First-principles data

Q: What does rev-vdW-DF2//r²SCAN+rVV10 give for bis(ethylcyclopentadienyl)ruthenium adsorbed on a full inhibitor layer of aniline (bound by aniline + OH* → C6H6N* + H2O; 3.8 per nm²) on disordered RuO₂ layer on Ru(0001), with 3.8 OH per nm² (a model of ruthenium's native oxide) (1.57 nm² cell) (remark: not checked against measurements; its electronic state is in doubt; one patch of a glass that a learned potential made)?
A: The adsorption energy of the intact molecule, negative when bound is -0.60 eV.

Task: estimate the r²SCAN+rVV10 result for the reaction MoCl5 → MoCl4* + Cl* on F-terminated amorphous HfO₂ (6.7 F nm⁻²) (1.19 nm² cell) (remark: one patch of a glass that a learned potential made; the slab has a lower form).
Answer: Mo–O separation at the saddle point for the bond that forms 1.75 angstrom, Cl–Hf separation at the saddle point for the bond that forms 2.46 angstrom, Mo–Cl separation at the saddle point for the bond that breaks 3.05 angstrom, minimum possible magnitude of the transition state's imaginary frequency 60 cm⁻¹ and ZPE contribution to the energy of the transition state measured from the separated reactants 0.03 eV

Task: estimate the transition-state theory on optB88-vdW//r²SCAN+rVV10 result for the reaction [C5H4N]* + Ru(tmm)(CO)3 → [C5H4N]Ru(tmm)(CO)2* + CO (Ru(tmm)(CO)3 = tricarbonyl(trimethylenemethane)ruthenium) at a full inhibitor layer of pyridine (bound by pyridine → C5H4N* + ½ H2; 4.2 per nm²) on clean Pt(111) surface (1.67 nm² cell, gas at 10 Pa) (remark: not checked against measurements; a structure isn't fully relaxed; from a constrained structure, not a true saddle; other bonds change too; the final products' energy is unknown; the top may be a constrained point on the way into the layer; with estimated vibrations).
Answer: base-10 logarithm of the per-site net rate in s⁻¹ at 150 °C, assuming no competing reactions -31.1, base-10 logarithm of the per-site net rate in s⁻¹ at 250 °C, assuming no competing reactions -25.5 and base-10 logarithm of the per-site net rate in s⁻¹ at 350 °C, assuming no competing reactions -21.7

Task: estimate the transition-state theory on rev-vdW-DF2//r²SCAN+rVV10 result for hydridodimethylaluminium adsorbed on a full inhibitor layer of (dimethylamino)trimethylsilane (bound by SiMe3(NMe2) + H* → SiC3H9* + C2H7N; 0.7 per nm²) on methylated amorphous SiO2 (a model of SiOCH), with 2.8 Si-CH3 and 1.4 OH per nm² (1.45 nm² cell, gas at 10 Pa) (remark: not checked against measurements; one patch of a glass that a learned potential made; the slab may have a lower form; with estimated vibrations).
Answer: common logarithm of the fraction of sites occupied by the intact molecule at equilibrium at 250 °C, disregarding reactions -7.6

Task: estimate the optB88-vdW//r²SCAN+rVV10 result for the reaction Ru(dmbd)(CO)2* + H2 → RuH(dmbd)(CO)2* + H* (with that H on an atom that held the fragment) on amorphous MoO3 with 4.1 OH per nm² (a model of molybdenum's native oxide), carrying the product of Ru(dmbd)(CO)3 → Ru(dmbd)(CO)2* + CO (1.46 nm² cell) (remark: not checked against measurements; from a constrained structure, not a true saddle; its electronic state is in doubt; one patch of a glass that a learned potential made; the adsorbed and transition states count from slightly different forms of the surface; the precursor's own reaction is doubtful; the reference surface relaxed to a lower form).
Answer: activation barrier from the adsorbed state 0.63 eV

Task: estimate the transition-state theory on rev-vdW-DF2//r²SCAN+rVV10 result for tricarbonyl(trimethylenemethane)ruthenium adsorbed on a full inhibitor layer of (3-aminopropyl)triethoxysilane (bound by APTES → SiC9H22NO3* + ½ H2; 1.3 per nm²), less one molecule per cell, on bare Ru(0001) (1.57 nm² cell) (remark: not checked against measurements; with estimated vibrations).
Answer: activation energy for molecular desorption from the Arrhenius equation at 250 °C 0.86 eV, log10(k_des/s⁻¹) for molecular desorption at 150 °C 7.9, log10(k_des/s⁻¹) for molecular desorption at 250 °C 9.9 and log10(k_des/s⁻¹) for molecular desorption at 350 °C 11.2

Task: estimate the optB88-vdW//r²SCAN+rVV10 result for the reaction RuO4 → RuO3* + O* at a full inhibitor layer of (dimethylamino)dimethyl(octyl)silane (bound by SiMe2(nOct)(NMe2) → SiC12H28N* + ½ H2; 1.1 per nm²) on clean (100) surface of TiN (1.78 nm² cell) (remark: not checked against measurements; other bonds change too).
Answer: ΔE_rxn (separated reactants → adsorbed products) -7.85 eV

Task: estimate the transition-state theory on rev-vdW-DF2//r²SCAN+rVV10 result for MoF6 adsorbed on a full inhibitor layer of ethanol (bound by EtOH → C2H5O* + ½ H2; 5.9 per nm²), less one molecule per cell, on bare Mo(110) (1.54 nm² cell) (remark: not checked against measurements; the inhibitors move aside, over an unknown barrier; the reference layer relaxed to a lower form; with estimated vibrations).
Answer: activation energy for molecular desorption from the Arrhenius equation at 400 °C 2.88 eV, log10(k_des/s⁻¹) for molecular desorption at 250 °C -11.6, log10(k_des/s⁻¹) for molecular desorption at 400 °C -5.4 and log10(k_des/s⁻¹) for molecular desorption at 550 °C -1.4

Q: What does transition-state theory on r²SCAN+rVV10 give for the reaction Ru(EtCp)(dmpd) → C14H19Ru* + H* (by C-H scission; Ru(EtCp)(dmpd) = (2,4-dimethylpentadienyl)(ethylcyclopentadienyl)ruthenium) at a full inhibitor layer of acetylacetone (enol) (bound by Hacac → C5H7O2* + ½ H2; 2.7 per nm²), less one molecule per cell, on clean Cu(111) surface (1.48 nm² cell, gas at 10 Pa) (remark: not checked against measurements; assumes that the H is carried off; the inhibitors move aside, over an unknown barrier; with estimated vibrations)?
A: The base-10 logarithm of the per-site net rate in s⁻¹ at 150 °C, assuming no competing reactions is -4.0, the base-10 logarithm of the per-site net rate in s⁻¹ at 250 °C, assuming no competing reactions is -3.4 and the base-10 logarithm of the per-site net rate in s⁻¹ at 350 °C, assuming no competing reactions is -3.0.

Q: What does HSE06-D3(BJ)//r²SCAN+rVV10 give for the reaction O-H* + MoCl5 → O-MoCl4* + HCl at a full inhibitor layer of (dimethylamino)trimethylsilane (bound by SiMe3(NMe2) + H* → SiC3H9* + C2H7N; 3.3 per nm²), less one molecule per cell, on Si₀.₅Ge₀.₅(100) surface with each dimer's Si bearing OH and its Ge bearing H, on alternate sides of the dimer row (1.22 nm² cell) (remark: not checked against measurements; one random arrangement of the alloy)?
A: The ΔE_rxn (separated reactants → adsorbed products) is -1.06 eV and the energy of the separated products relative to the separated reactants is -1.01 eV.

Q: What does optB88-vdW//r²SCAN+rVV10 give for the reaction C4H9S* + NH3 → BuSH + NH2* at a full inhibitor layer of butanethiol (bound by BuSH → C4H9S* + ½ H2; 6.1 per nm²) on clean W(110) surface (1.48 nm² cell) (remark: r2SCAN+rVV10 missed its lab check on layers' densities and losses)?
A: The apparent barrier (transition state vs. separated reactants) is 1.23 eV, the ΔE_rxn (separated reactants → adsorbed products) is 0.52 eV, the energy of the separated products relative to the separated reactants is 1.71 eV and the product desorption energy is 1.19 eV.

Task: estimate the transition-state theory on rev-vdW-DF2//r²SCAN+rVV10 result for the reaction MoOCl4 → MoCl4* + O* on bare TiC(100) (1.21 nm² cell, gas at 10 Pa) (remark: this method missed its lab check on sticking probabilities; with estimated vibrations).
Answer: log10 of the forward rate constant from the adsorbed state (s⁻¹) at 250 °C -3.3

Q: What does transition-state theory on rev-vdW-DF2//r²SCAN+rVV10 (no better than guessing on published processes) give for the initial uptake of (cyclopentadienyl)tris(dimethylamido)hafnium with no inhibitor on Ru(0001), with a quarter layer of O in hcp hollows (2×2) versus amorphous SiO2 with 4.1 OH per nm² (precursor at 10 Pa) (remark: this method missed its lab check on sticking probabilities; first steps on ideal surfaces, not a film's selectivity; one patch of a glass that a learned potential made; the slab has a lower form; this approach missed its lab check on selectivity; uptake on O-covered Ru may be too high)?
A: The log10 of the uptake rate on O-covered Ru over that on SiO₂ at 150 °C is 0.0, the log10 of the uptake rate on O-covered Ru over that on SiO₂ at 250 °C is 0.0 and the log10 of the uptake rate on O-covered Ru over that on SiO₂ at 350 °C is 0.0.

Q: What does r²SCAN+rVV10 give for the reaction O-[C3H9Si]* + WF6 → O-WF5* + [C3H9Si]F at a full inhibitor layer of (dimethylamino)trimethylsilane (bound by SiMe3(NMe2) + H* → SiC3H9* + C2H7N; 2.7 per nm²) on a-Al₂O₃ slab with 7.2 surface OH per nm² (1.11 nm² cell) (remark: not checked against measurements; one patch of a glass that a learned potential made; the slab has a lower form)?
A: The apparent barrier (transition state vs. separated reactants) is 0.44 eV, the activation barrier from the adsorbed state is 0.90 eV, the ΔE_rxn (separated reactants → adsorbed products) is -1.78 eV and the energy of the separated products relative to the separated reactants is -1.05 eV.

Q: What does r²SCAN+rVV10 give for the reaction HfCp2Cl2 → C10H9Cl2Hf* + H* (by C-H scission; HfCp2Cl2 = dichlorobis(cyclopentadienyl)hafnium) on bare Co(0001) (0.84 nm² cell) (remark: this method missed its lab check on barriers; crowded by its periodic images; the adsorbed molecule has a nearly broken bond)?
A: The activation barrier from the adsorbed state is 0.66 eV.

Q: What does transition-state theory on r²SCAN+rVV10 give for the reaction MoO2Cl2 → MoOCl2* + O* at a full inhibitor layer of (dimethylamino)trimethylsilane (bound by SiMe3(NMe2) → SiC5H14N* + ½ H2; 2.0 per nm²) on clean Rh(111) surface (0.99 nm² cell, gas at 10 Pa) (remark: not checked against measurements; r2SCAN+rVV10's magnetism here may be an artefact; the inhibitors move aside, over an unknown barrier; the product can fall back, so it assumes a further step that takes 1 s; with estimated vibrations)?
A: The base-10 logarithm of the per-site net rate in s⁻¹ at 250 °C, assuming no competing reactions is -5.1, the base-10 logarithm of the per-site net rate in s⁻¹ at 400 °C, assuming no competing reactions is -3.9 and the base-10 logarithm of the per-site net rate in s⁻¹ at 550 °C, assuming no competing reactions is -4.0.